Task: estimate the r2SCAN+rVV10 result for C13H20O3 [P-1].
Answer: calculated E$_{g}$ 3.79 eV

Task: estimate the DFT (r2SCAN) result for LiNaK$_{2}$O$_{2}$ [Ibam].
Answer: calculated E$_{g}$ 3.44 eV

Q: What does DFT (r2SCAN) give for Ga$_{5}$VTi$_{6}$ [P2/m]?
A: The calculated E$_{g}$ is 0.00 eV.

Q: What does DFT (r2SCAN) give for FeHf$_{2}$As$_{2}$ [P6$_{3}$/mmc]?
A: The calculated E$_{g}$ is 0.00 eV.

Q: What does hybrid DFT (HSE06) give for ThB4O8 [C2/c]?
A: The calculated E$_{g}$ is 6.86 eV.

Task: estimate the hybrid DFT (HSE06) result for C$_{10}$H$_{14}$CuO$_{4}$ [P2$_{1}$/c].
Answer: calculated E$_{g}$ 3.69 eV

Q: What does hybrid DFT (HSE06) give for SiP$_{4}$H$_{8}$ [P2$_{1}$/c]?
A: The calculated E$_{g}$ is 4.29 eV.

Q: What does hybrid DFT (HSE06) give for MgTi2S4 [C2/m]?
A: The calculated E$_{g}$ is 0.84 eV.

Q: What does hybrid DFT (HSE06) give for potassium ammonozincate [P2$_{1}$/c]?
A: The calculated E$_{g}$ is 3.73 eV.

Task: estimate the hybrid DFT (HSE06) result for PdBr [R$\bar{3}$m].
Answer: calculated E$_{g}$ 0.00 eV

Task: estimate the hybrid DFT (HSE06) result for Ba$_{5}$As$_{3}$H [P6$_{3}$/mcm].
Answer: calculated E$_{g}$ 1.11 eV

Task: estimate the hybrid DFT (HSE06) result for RuO$_{2}$F$_{2}$ [P4$_{1}$2$_{1}$2].
Answer: calculated E$_{g}$ 0.00 eV